InZnZr2 in P4/mmm by r²SCAN => resistivity × MFP, worst axis 22.6 ×10⁻¹⁶ Ω m²
Sc5NiGa4 in P4/mmm by r²SCAN => Sc–Ni nearest-neighbor distance 2.76 Å, Sc–Ga nearest-neighbor distance 2.88 Å
Ca3Mg3In2 in P-62m by r²SCAN => 450 nm reflectance 63 %, 550 nm reflectance 66 %, 633 nm reflectance 72 %, 650 nm reflectance 73 %
BaPd3As2 in C2/m by r²SCAN => N(EF) 0.50 per eV per atom
AuAgCu4 in F-43m, Au-197 Mossbauer data by r²SCAN => quadrupolar splitting for Au 0.00 mm/s
CuRuNiGe in F-43m by r²SCAN => number of electrons in occupied 3d states per Ni atom 8.9, centre of gravity of the occupied Ni 3d states with respect to the Fermi energy -1.92 eV, number of electrons in occupied 4d states per Ru atom 7.7, centre of gravity of the occupied Ru 4d states with respect to the Fermi energy -2.59 eV, number of electrons in occupied 3d states per Cu atom 9.7, centre of gravity of the occupied Cu 3d states with respect to the Fermi energy -3.00 eV
C5H4AgF3N2O3S in C2/c by r2SCAN+rVV10 => C–H nearest-neighbor distance 1.08 Å, C–F nearest-neighbor distance 1.33 Å, C–N nearest-neighbor distance 1.33 Å, O–S nearest-neighbor distance 1.44 Å, Ag–N nearest-neighbor distance 2.18 Å
WHfCaO6 in P-31c by r²SCAN => W–O nearest-neighbor distance 1.92 Å, Hf–O nearest-neighbor distance 2.07 Å, Ca–O nearest-neighbor distance 2.40 Å
Mn3SiS2F6 in C2 by r2SCAN+U shifted to the HSE06 gap => n (λ = 589 nm, E at 15° to a) 1.85, 589 nm refractive index along an indicatrix axis inclined at 11° to b 1.87, index of refraction at 589 nm almost perpendicular to the ab-plane 1.96
LiCoSO5H in P21/c by r2SCAN+U => principal EFG component Vzz at the S site 1.17 ×10²¹ V/m², S-site field-gradient asymmetry parameter 0.67, magnitude of the S quadrupole coupling constant 1.97 MHz, highest NQR transition frequency for S 1.06 MHz
Zr5Si2Te in I4/mcm by r²SCAN => bulk modulus B0 131 GPa
C7H10N6O8S in P-1 by r2SCAN+rVV10 => E above hull 467 meV atom⁻¹, cohesive energy Ec 4.40 eV/atom, mass density 1.86 g cm⁻³